Simulation summary

With harmonic transition-state theory on RPBE//rev-vdW-DF2, we obtain for the reaction Si2H6* → SiH3SiH2* + H* on Rh(111) precovered with 4.0 Cl per nm² (1.01 nm² cell) (remark: it may split as it lands; the saddle is mainly another motion than the bond's breaking; the reactant is unbound in this method, so this means little) a lg(k_fwd/s⁻¹) at 200 °C of 10.5, a lg(k_fwd/s⁻¹) at 300 °C of 10.7 and a lg(k_fwd/s⁻¹) at 400 °C of 10.8.

Calculations on the elementary step cyclo[CH(CH2CH3)CH2CH2CH2CH2]* → cyclo[C(CH2CH3)CH2CH2CH2CH2]* + H* on the Ir(211) surface with harmonic transition-state theory on RPBE//rev-vdW-DF2 (remark: the reactant is unbound in this method, so this means little) yield a lg(k_fwd/s⁻¹) at 200 °C of 5.1, a lg(k_fwd/s⁻¹) at 300 °C of 6.4 and a lg(k_fwd/s⁻¹) at 400 °C of 7.3.